DFT results

* Fe(SO4)2 [C2/m]: r2SCAN+rVV10 formation energy per atom -1.32 eV atom⁻¹
* CsYMo2O8 [No. 13], (10-1) slab, terminated by a half-occupied layer of O, with O beneath: DFT (r2SCAN) surface relaxation Δz of the outer O atoms (relative to the slab center, outward positive) 0.27 Å